hexagonal La2O3, N-N pair (N_{O}–N_{O}), q = +3, O (4-fold) site, C2h symmetry by PBEsol at r2SCAN's lattice => N–N bond length at the defect 1.183 Å
cubic Y2O3, N-N pair (N_{O}–N_{O}), C2 geometry, q = +2 by RPBE at r2SCAN's lattice => N–N bond length at the defect 1.284 Å
2H-AlN, N self-interstitial (N_{i}), charge state +3, Cs symmetry by HSE06 at r2SCAN's lattice => N–N bond length at the defect 1.110 Å
alpha-quartz GeO2, N-N pair (N_{O}–N_{O}), C1 geometry, q = +1 by PBEsol at r2SCAN's lattice => N–N bond length at the defect 1.357 Å